{"compound": "one Na atom on free-standing monolayer 1H-MoSe2 with two neighbouring empty Se columns", "method": "r2SCAN+rVV10", "remark": "this method missed its lab check", "maximum binding energy over all sites, relative to the free atom (positive = bound) [eV]": 2.72, "saddle-point energy for permeation relative to the free atom [eV]": -0.66, "energy change on moving one Na atom from the bulk to its most stable site [eV]": -1.59, "transition-state energy of through-layer migration, bulk sodium as reference [eV]": 0.47, "most favorable site energy, adatom on the perfect sheet as reference [eV]": -1.53, "energy relative to an adatom on the pristine sheet at the transition state for passing through [eV]": 0.52}
{"compound": "amorphous In-Ga-Zn oxide (In:Ga:Zn = 3:1:1)", "system": "In atom (neighbours O at 2.02, 2.07, 2.18 and 2.42 Å; nearest metal In at 3.15 Å; 2.07 Å from the defect) with the most spin in its sphere at an O vacancy (charge +1; the missing O was bonded to 4 In; nearest metals In at 1.9 Å, In at 2.1 Å, In at 2.3 Å, In at 2.8 Å and Zn at 3.8 Å)", "method": "r2SCAN meta-GGA", "remark": "not checked against measurements; a learned potential made the glass; the structure isn't a minimum in HSE06; this method's Ga and In couplings were 30 to 70% too small in two measured radicals; the isotropic part lacks core polarization; this form is never the stable one in HSE06", "isotropic ¹¹⁵In HFCC [MHz]": 2011, "¹¹⁵In A-tensor principal value (smallest by absolute value) [MHz]": 1942, "¹¹⁵In HFCC (intermediate-magnitude principal component) [MHz]": 1943, "largest-magnitude eigenvalue of the In-115 hyperfine matrix [MHz]": 2148}
{"compound": "clean (110) surface of molybdenum", "system": "tricarbonyl(cycloheptatriene)molybdenum adsorbed on a full inhibitor layer of butylphosphonic acid (bound by BuPO3H2 → PC4H10O3* + ½ H2; 5.9 per nm²), supercell area 1.54 nm², p_gas = 10 Pa", "method": "transition-state theory on r2SCAN+rVV10", "remark": "not checked against measurements; with estimated vibrations", "log10(equilibrium coverage) of the molecularly adsorbed species at 250 °C, as a fraction of sites and with reactions neglected": -10.1}
{"compound": "hydroxylated monoclinic HfO2(-111), with 2.3 terminal OH and 2.3 bridging OH per nm²", "system": "band of the symmetric C-H stretch of CH3 bonded to C (one mode per cell) at the reacting site after the step O-H* + ZnEt2 → O-ZnEt* + C2H6, 1.3 nm² cell", "method": "DFT (PBEsol)", "remark": "such values missed their lab check in r2SCAN+rVV10; the product may have lower forms", "ν̃_harm [cm^-1]": 2914}
{"compound": "surface reaction Al(CH3CH(CH3)O)(CH3)2(ads) → Al(CH3)2(ads) + CH3CH(CH3)O(ads) on the Al termination of Al3Ti(110)", "method": "optB88-vdW//rev-vdW-DF2", "remark": "the same calculation in rev-vdW-DF2 missed its lab check; only an estimate, as no saddle converged; a reactant or product has no intact minimum", "apparent activation energy relative to the gas-phase reactant [eV]": -1.41}
{"compound": "free-standing (001) slab of polar orthorhombic (Pca21) ZrO2 with 6 cation layers", "system": "polar axis c, 1×2 cell, with 2 × (OH⁻ added on the positive face and H⁺ added on the negative face), doped with 1 Ge for Zr per 53 Å² cell, dopants in the middle layers", "method": "one-shot HSE06 on r2SCAN+rVV10 orbitals and geometries", "remark": "not checked against measurements; sensitive to the arrangement of H; the k-mesh can miss a band edge", "ionization potential E_vac − E_VBM at the positively polarized surface [eV]": 7.70, "ionization potential of the negatively polarized surface [eV]": 5.92, "electron affinity of the positive polar surface [eV]": 3.15, "EA of the negatively polarized surface [eV]": 1.38, "calculated band-gap energy (counting any surface states) [eV]": 4.54}
{"compound": "conversion of adsorbed CH3C and adsorbed oxygen into adsorbed CH2C and adsorbed OH on W(110)", "method": "optB88-vdW//rev-vdW-DF2", "remark": "the same calculation in rev-vdW-DF2 missed its lab check", "barrier height from the separately adsorbed reactants [eV]": 1.78}
{"compound": "the gas-phase dissociative electron attachment e⁻ + ZrMeCl → ZrMe⁻ + Cl", "method": "CCSD(T)//ωB97X-D3(BJ)", "remark": "not checked against measurements; a ground state's spin is unsure", "0 K thermochemical limit for the reaction [eV]": 4.39}